Calculated properties

Within r2SCAN+rVV10, (cyclopentadienyl)trimethoxohafnium adsorbed on a full inhibitor layer of butanethiol (bound by BuSH → C4H9S* + ½ H2; 5.7 per nm²) on Ru (0001), bare (1.57 nm² surface unit cell) (remark: not checked against measurements) is found to have a molecular adsorption energy (negative if bound) of -0.55 eV.
Within optB88-vdW//r2SCAN+rVV10, bis(cyclopentadienyl)ruthenium adsorbed on HfO2(-111) (monoclinic, chlorinated, terminal Cl 2.3/nm², bridging Cl 6.9/nm²) (1.31 nm² surface unit cell) (remark: not checked against measurements; includes the strain of a crowded layer) is found to have a molecular adsorption energy (negative if bound) of -0.60 eV.
Tetrakis(dimethylamido)hafnium adsorbed on a full inhibitor layer of benzotriazole (bound by benzotriazole + OH* → C6H4N3* + H2O; 2.1 per nm²) on OH-terminated amorphous SiO2 (4.1 OH nm⁻²) (1.45 nm² surface unit cell) was studied in rev-vdW-DF2//r2SCAN+rVV10 (remark: not checked against measurements; one patch of a glass that a learned potential made; the slab has a lower form), where its molecular adsorption energy (negative if bound) equals -0.78 eV.
Within rev-vdW-DF2//r2SCAN+rVV10, MoCl5 adsorbed on a full inhibitor layer of pyrrole (bound by pyrrole → C4H4N* + ½ H2; 4.7 per nm²) on W (110), bare (1.48 nm² surface unit cell) (remark: not checked against measurements; the adsorbed precursor is ionized, so this holds only at about one per cell) is found to have a molecular adsorption energy (negative if bound) of -1.91 eV.
MoO2Cl2 adsorbed on a full inhibitor layer of chlorotrimethylsilane (bound by SiMe3Cl → SiC3H9* + Cl*; 2.0 per nm²), less one molecule per cell, on Mo (110), bare (1.54 nm² surface unit cell) was studied in optB88-vdW//r2SCAN+rVV10 (remark: not checked against measurements), where its molecular adsorption energy (negative if bound) equals -4.89 eV.
Within ωB97M-V//r2SCAN+rVV10, tetraisopropoxohafnium adsorbed on a full inhibitor layer of acetic acid (bound by AcOH + NH2* → C2H3O2* + NH3; 4.3 per nm²) on amorphous Si3N4 with 4.3 NH2 and 4.3 NH per nm² (1.16 nm² cell) (remark: not checked against measurements; crowded by its periodic images; one patch of a glass that a learned potential made; the slab has a lower form) is found to have a molecular adsorption energy (negative if bound) of -1.29 eV.
Within rev-vdW-DF2//r2SCAN+rVV10, H2 adsorbed on AlN(0001) (3 NH2 + 1 NH3 on every four surface Al atoms) with the surface product of N-H* + MoO2Cl2 → N-MoO2Cl* + HCl (1.00 nm² surface unit cell) (remark: not checked against measurements; the polar slab has an unscreened field; the precursor's own reaction is doubtful; the reference surface relaxed to a lower form) is found to have a molecular adsorption energy (negative if bound) of -0.09 eV.
Within HSE06-D3(BJ)//r2SCAN+rVV10, bis(ethylbenzene)molybdenum adsorbed on amorphous Al2O3 with 7.2 OH per nm² (2.22 nm² cell) (remark: not checked against measurements; one patch of a glass that a learned potential made; the slab has a lower form) is found to have a molecular adsorption energy (negative if bound) of -1.27 eV.